Simulation summary

Compound, System, Theory, Remark, Result
reaction MoCp(CO)2(NO)* → MoCp(CO)2* + NO* on Mo(110) precovered with 4.6 NH per nm², 1.75 nm² cell, RPBE//rev-vdW-DF2, "an adsorbed state may be short-lived; the saddle has no imaginary mode on a rigid slab; a lower path, on which other bonds change too, may exist", activation energy from the adsorbed reactant 0.84 eV
amorphous oxide with a metal composition of In:Ga:Zn = 2:1:2, "O atom (bonded to 2 In and 1 Ga; 3.81 Å from the defect) at interstitial H (charge -1; as a hydroxyl; nearest metals Zn at 2.6 Å, Zn at 2.7 Å, In at 2.7 Å, Ga at 3.0 Å and Zn at 3.2 Å)", r²SCAN, "such values missed their lab check; a learned potential made the glass; it may ionize in a larger cell; metals trap two of the electrons, and in HSE06 such forms are almost never as stable as charge +1; includes a lasting rearrangement of the glass", ¹⁷O C_Q 4.40 MHz; EFG tensor asymmetry 0.47
amorphous Ga-Zn oxide (Ga:Zn = 1:1), "O atom (bonded to 2 Ga and 1 Zn; 3.36 Å from the defect) at an O vacancy (charge 0; the missing O was bonded to 4 Zn; nearest metals Zn at 1.8 Å, Zn at 1.8 Å, Zn at 1.9 Å, Zn at 3.0 Å and Ga at 3.3 Å)", r²SCAN, such values missed their lab check; a learned potential made the glass, ¹⁷O C_Q 4.59 MHz; EFG tensor asymmetry 0.13
gas-phase dissociation TaF4(SMe) → TaF4 + SMe, -, CCSD(T)//ωB97X-D3(BJ), not checked against measurements, "bond strength (BDE, 0 K) 3.29 eV"
"fluorinated monoclinic ZrO2(-111), with 18.0 F per nm²", "top Zr atom (originally bonded to 6 F; already out on the surface, 6.4 Å from its lattice site) carrying 1 I (the surface has 1 F fewer), in a rebuilt form of the surface, 1.33 nm² cell", r2SCAN+rVV10, "the surface has many rebuilt forms, and lower ones may exist; the surface is metastable, as it has a lower form", Bader charge of the Zr atom 2.67 e; Zr atom outward displacement 0.00 Å; smallest bond length linking the zirconium atom to the surface 2.20 Å; number of remaining Zr–surface bonds 3
pristine titanium (0001) substrate, "Cl atom (in Cl4W; bonded to W, and to 2 Ti of the surface; one of 4 alike) of the adsorbed product of the step WCl5 → WCl4* + Cl*, coverage 0.84 per nm²", r2SCAN on r2SCAN+rVV10 geometries, the product may have lower forms, Bader atomic charge q(Cl) in the electronic ground state -0.72 e; Bader charge of Cl with the core hole (hole charge included) -0.15 e; increase in the adsorbate's Bader electron population with the core hole (an overestimate of the charge transfer) 0.66; spread of the Cl 2p3/2 initial-state shifts across like atoms (highest minus lowest) 0.18 eV
extra W atom in amorphous phosphosilicate with eight Si per P, "charge 0, mean over cells", PBEsol on r2SCAN geometries, not checked against measurements; the glass is a bond-switching model; a lower path may be missing, barrier to diffuse 10 Å from its lowest-energy site 4.33 eV
a bilayer of GaSe-type GaInS2 (S-In-Ga-S from the bottom) on SnS2 sliding from AbC AbbA to AbC BccB stacking, "sites lettered from the bottom, anions in capitals, strained to a common lattice", optB86b-vdW, not checked against measurements; this method probably binds layers somewhat too strongly, interlayer binding energy (in AbC AbbA stacking) 19.49 meV/Å²; sliding barrier out of AbC AbbA stacking 16.70 meV per unit cell; ΔE/A for sliding out of AbC AbbA stacking 1.411 meV Å⁻²; per-cell sliding energy barrier out of AbC BccB stacking 15.48 meV per unit cell
a-In-Zn-O (cation ratio In:Zn = 1:2), O atom (of those within 4 Å) whose 1s level changes most at an O vacancy (charge 0), LAK ΔSCF on r2SCAN geometries, not checked against measurements; a learned potential made the glass; some sites may ionize in a larger cell; some sites aren't minima in HSE06; some sites include a lasting rearrangement of the glass, "ΔBE(O 1s) vs. the defect-free film's O mean, avg. of the 9 sites bonded to 1 In + 3 Zn -0.06 eV"
monoclinic HfO2, "pair made of Nb at the Hf position and Lu at the Hf position, charge -1, spin 1/2, about C1 symmetry, nucleus: Lu with 7 O at 2.15 to 2.34 Å, part of the defect, 3.29 Å from the atom with the most spin", r2SCAN on HSE06 geometries, the isotropic part lacks core polarization, isotropic ¹⁷⁵Lu hyperfine coupling a 13.2 MHz; anisotropic ¹⁷⁵Lu hyperfine constant b (A∥ = a + 2b) 0.64 MHz
amorphous oxide with a metal composition of In:Ga:Zn = 5:1:3, "O atom (bonded to 2 In and 1 Ga; 2.89 Å from the defect) at an O vacancy with one H 3.8 Å away (charge -1; as H on metal; the missing O was bonded to 1 Ga and 2 Zn; the metals nearest to the vacant site are In at 1.6 Å, In at 1.8 Å, Zn at 1.9 Å, Zn at 3.5 Å and In at 3.6 Å)", r²SCAN, "such values missed their lab check; a learned potential made the glass; it may ionize in a larger cell; metals trap two of the electrons, and in HSE06 such forms are almost never as stable as charge +1", ¹⁷O C_Q -3.37 MHz; EFG tensor asymmetry 0.86
Zn diffusion along the Σ3(112)[1-10] symmetric tilt GB in fcc Rh, -, GGA-PBEsol, the same calculation in r2SCAN missed its lab check, Zn_Rh–V_Rh pair migration barrier along [1-10] 1.06 eV; Zn_Rh–V_Rh pair migration barrier along [11-1] 1.05 eV; Zn interstitial(cy) migration barrier along [1-10] 0.95 eV